DFT results

low-density non-crystalline InGaZnO4 (mass density 5.53 g/cm³), Ga atom (bonded to 4 O; 2.90 Å from the defect) at an O vacancy (charge 0; the missing O was bonded to 2 Ga and 2 Zn; nearest metals Ga at 1.2 Å, Zn at 1.8 Å, Zn at 1.9 Å, Ga at 2.6 Å and Ga at 2.9 Å)
functional: HSE06 on r²SCAN geometries
remark: such values missed their lab check; a learned potential made the glass
⁷¹Ga quadrupole coupling C_Q (eQV_zz/h): -21.8 MHz

gas-phase dissociative ionization e⁻ + SiMe2(OMe) → SiMe2⁺ + OCH3 + 2 e⁻
functional: r²SCAN-D4//ωB97X-D3(BJ)
remark: not checked against measurements
thermochemical threshold at 0 K: 11.33 eV

non-crystalline In–Ga–Zn oxide with [In]:[Ga]:[Zn] = 3:1:1, O atom (bonded to 1 Ga and 2 Zn at 1.79 to 1.94 Å) (the higher in coupling of 2 such), undefected host, quenched structure no. 4
functional: LAK on r²SCAN geometries
remark: such values missed their lab check; a learned potential made the glass; the sign means little, as η is near 1
C_Q (e²qQ/h) of ¹⁷O: 4.51 MHz

[Cu(C2H4NO2)(OH)]⁻ anion in water, linear, singlet, ligand bound by 1 amine N; ligand, in any protonation state: glycinate
functional: B3LYP-D4/C-PCM with 12 explicit outer waters
mean copper–amine nitrogen bond length: 1.942 Å
Cu–O(H) bond length (avg.): 1.876 Å
total number of HBs donated to the outer solvating waters: 1
nHB accepted from outer-shell waters: 6

Si(110):H with a single H on every topmost Si atom, surface Si atom (bonded to 3 Si, and to O of the adsorbate; 0.1 Å above the adsorbate-free surface's top heavy atom) beside reacted acetylacetone (enol) (turned into C5H9O2 (with H from the slab, on Si)), surface concentration Γ = 0.80 nm⁻²
functional: HSE06 ΔSCF on r²SCAN+rVV10 geometries
remark: other products may be lower
Si 2p3/2 BE (vs. E_vac of the adsorbate-free surface, one-point calibration to experiment): 104.82 eV
silicon 2p3/2 core-electron binding energy shift (ΔCEBE) from the same level in the substrate: 0.86 eV

freestanding rutile-type GeO2 (P42/mnm) nanosheet with (101) faces and a thickness of 3 cation layers, zero adsorbate coverage
functional: r²SCAN+rVV10
remark: not checked against measurements; it may have no barrier to the lower form; only metastable; the k-mesh can miss a band edge
average bulk-based EA of the two surfaces: 5.08 eV

a-InGaO (In:Ga = 3:1), nearest metal to an H on metal at an O vacancy holding two H (charge 0)
functional: HSE06 on r²SCAN geometries
remark: such values missed their lab check; a learned potential made the glass
average magnitude of C_Q(⁷¹Ga) over 6 such Ga sites: 22.2 MHz
⁷¹Ga nuclear quadrupole coupling constant C_Q (smallest absolute value, 6 sites with Ga in that position): 12.5 MHz
greatest absolute value of e²qQ/h (C_Q) for ⁷¹Ga among 6 such sites occupied by gallium: 35.0 MHz
1σ width of the distribution of ⁷¹Ga quadrupolar coupling magnitudes C_Q over 6 sites where that atom is gallium: 10.2 MHz

gaseous OsOCl, name: chlorooxoosmium
functional: ωB97M-V without VV10//ωB97X-D3(BJ)
remark: not checked against measurements
mean static electronic polarizability ⟨α⟩: 8.77 Å³

the gas-phase dissociative ionization e⁻ + P(CF3)2 → P(CF3)⁺ (rearranged) + CF3 + 2 e⁻
functional: ωB97M-V//ωB97X-D3(BJ)
remark: not checked against measurements
thermochemical threshold at 0 K: 10.85 eV

β-SiC, Cl-on-C substitution, net charge +1 per defect, number density 1 x 10^20/cm^3, scattering by free charge carriers excluded
functional: PBEsol (partly with r²SCAN force constants) + T-matrix and Boltzmann transport
remark: the same calculation in r2SCAN missed its lab check on dopants that give free carriers; the defect's scattering is probably a little low; may not be converged in the phonon mesh; from a small supercell, whose images affect the defect strongly
relative reduction in κph (300 K): 54 %
thermal resistivity increment ΔW (300 K): 2.5 m K/kW

bixbyite In2O3, In-vacancy-assisted migration of In-site Si, path: the lowest for long-range travel, charge -2
functional: HSE
remark: a rival form or path lies close; not checked against measurements
lowest principal component of the activation elastic dipole tensor, transition state minus the orientation average of the ground state (positive if the crystal expands): -17.9 eV
intermediate principal value of the saddle-point elastic dipole tensor relative to the orientation-averaged ground state (positive = expansive): -11.9 eV
largest principal value of the saddle-point elastic dipole tensor relative to the orientationally averaged ground-state dipole tensor (positive for lattice expansion): -4.8 eV

gaseous SnFI3, name: fluorotriiodotin
functional: CCSD(T)//ωB97X-D3(BJ)
remark: not checked against measurements
vertical IP: 9.87 eV
IP_ad: 9.58 eV
adiabatic electron affinity: 2.69 eV

HfO2 in Pca21, defect pair of an O monovacancy and a N-on-O substitution, charge 0, spin 1/2, on the O site with 3 Hf at a mean 2.10 Å and the O site with 4 Hf at a mean 2.18 Å, about C1 symmetry, nucleus: N with 4 Hf at 2.07 to 2.21 Å, part of the defect, 4.47 Å from the atom with the most spin
functional: HSE
remark: the electron may be partly the host's own
¹⁴N Fermi contact hyperfine constant: 4.54 MHz
¹⁴N dipolar HFCC A_dip (A∥ = A_iso + 2A_dip): 1.92 MHz
N↑ − N↓ in the atom's Voronoi cell: 0.063 electrons
PAW-sphere s spin population of the atom: 0.002 electrons
p-orbital spin population in the atom's PAW sphere: 0.020 electrons

gaseous SnCl2(OEt), name: dichloro(ethoxo)tin
functional: ωB97M-V//ωB97X-D3(BJ)
remark: not checked against measurements
vertical IP: 9.14 eV
vertical electron affinity (VEA): 2.92 eV
adiabatic electron affinity: 3.82 eV
vertical photodetachment energy of the anion: 4.42 eV

a-InZnO (In:Zn = 1:3), Zn atom (bonded to 4 O; to 5 O without the defect; 3.48 Å from the defect) at interstitial H (charge +1; as a hydroxyl; nearest metals Zn at 2.3 Å, In at 2.7 Å, Zn at 2.7 Å, Zn at 2.8 Å and In at 2.8 Å)
functional: r²SCAN
remark: such values missed their lab check; a learned potential made the glass
⁶⁷Zn quadrupolar coupling constant C_Q: 39.9 MHz
EFG asymmetry parameter η: 0.36

a-InGaO (In:Ga = 1:1), In atom (with a share of the trapped electrons; neighbours O at 2.10, 2.17, 2.40 and 2.64 Å; nearest metal In at 3.02 Å; 4.35 Å from the defect) at interstitial H (charge -1; as a hydroxyl; nearest metals Ga at 2.4 Å, Ga at 2.4 Å, Ga at 2.6 Å, In at 2.9 Å and In at 3.1 Å)
functional: r²SCAN
remark: not checked against measurements; a learned potential made the glass; it may ionize in a larger cell; metals trap two of the electrons, and in HSE06 such forms are almost never as stable as charge +1; includes a lasting rearrangement of the glass; without the cell's charged background, about 0.2 eV higher per unit of positive charge; with the core hole its sign may differ
initial-state chemical shift of the In 1s binding energy from its mean in the defect-free film: 0.26 eV
initial-state chemical shift of the In 1s XPS binding energy from the same atom's defect-free value: 0.03 eV

gas-phase reaction Ti(C5Me5)(OMe)3 → Ti(C5Me5)H(OMe)2 + HCHO
functional: ωB97M(2)//PBE0-D3(BJ)
remark: not checked against measurements
molar enthalpy of reaction, Δ_rH_m, at 298 K: 213.3 kJ/mol

atomic Cl adlayer on Mo(111), supercell area of 1.2 nm²
functional: r²SCAN+rVV10//rev-vdW-DF2
mean energy of formation per adsorbate from Cl2(g) at 0.8 per nm²: -3.29 eV
mean energy of formation per adsorbate from Cl2(g) at 3.3 per nm²: -3.40 eV
mean energy of formation per adsorbate from Cl2(g) at 5.8 per nm²: -3.42 eV
mean energy of formation per adsorbate from Cl2(g) at 6.7 per nm²: -3.34 eV
mean energy of formation per adsorbate from Cl2(g) at 7.5 per nm²: -3.21 eV
mean energy of formation per adsorbate from Cl2(g) at 9.2 per nm²: -2.92 eV

a Si dangling bond (backed by two C and one N) near the interface of nitrided SiO2 on 4H-SiC(11-20), 0.6 Å into the 4H-SiC from interface 1, total charge 0, reaction: Si• + HF → Si-F + H
functional: HSE
remark: one path at one site in one model; the products have a lower arrangement; not checked against measurements
activation energy of the reverse reaction: 1.14 eV
energy of reaction (final minus initial state): -0.30 eV

non-crystalline In–Ga–Zn oxide with [In]:[Ga]:[Zn] = 2:2:1, O atom (bonded to 1 In and 2 Ga; 2.82 Å from the defect) at interstitial H (charge -1; as a hydroxyl; nearest metals Ga at 2.3 Å, In at 2.6 Å, In at 2.7 Å, Ga at 2.7 Å and In at 2.9 Å)
functional: LAK on r²SCAN geometries
remark: such values missed their lab check; a learned potential made the glass; the structure isn't a minimum in HSE06; metals trap two of the electrons, and in HSE06 such forms are almost never as stable as charge +1
C_Q (e²qQ/h) of ¹⁷O: 4.76 MHz

wurtzite Al0.67Sc0.33N with 2.08% Zn and 2.08% Ti on the cation sublattice, fully relaxed, single Al30Sc16TiZnN48 SQS
functional: r²SCAN
ε11^S (static, ⊥ c): 9.69
static dielectric constant along c at fixed strain: 13.61

Cl_Sc at the Al3Sc(111)/α-quartz SiO2(0001) coincidence interface with O-terminated SiO2, energetically preferred site, 0.87 nm² of interface per solute atom, 3:4 surface cells matched at 30°, mismatch strain of 1.7% and 1.7% taken up by SiO2
functional: r²SCAN
remark: an idealized interface, with no sites tried inside the SiO2; the partner has distorted; a lower structure may exist
minimum Cl-Sc distance from the solute: 2.43 Å
minimum Cl-Al distance from the solute: 2.45 Å
minimum Cl-O distance from the solute: 2.84 Å
minimum Cl-Si distance from the solute: 3.05 Å
Voronoi polyhedral volume of the Cl solute atom: 19.9 Å³

amorphous SiO2 with 4.1 OH/nm², tetrakis(tert-butoxo)hafnium adsorbed on a full inhibitor layer of butylphosphonic acid (bound by BuPO3H2 + OH* → PC4H10O3* + H2O; 3.4 per nm²), 1.45 nm² slab cell, gas phase at 10 Pa
functional: transition-state theory on optB88-vdW//r²SCAN+rVV10
remark: not checked against measurements; crowded by its periodic images; one patch of a glass that a learned potential made; the slab has a lower form; with estimated vibrations
log10(θ) at adsorption-desorption equilibrium for the intact molecule, 250 °C, reactions ignored: -4.0

Si(OH)3–OSiH3 + H2O (aqueous Si–O cleavage, SiO2 cluster model), no further explicit waters, etchant at 1 mol/L, associative path
functional: PBE0-D3(BJ)/SMD//B3LYP-D4
remark: this method missed its lab check; the change with temperature is unreliable
decadic logarithm of the Eyring–Polanyi rate per bond in s⁻¹ at 80 °C in neat water: -8.7
decadic logarithm of the Eyring–Polanyi rate per bond in s⁻¹ at 160 °C in neat water: -5.7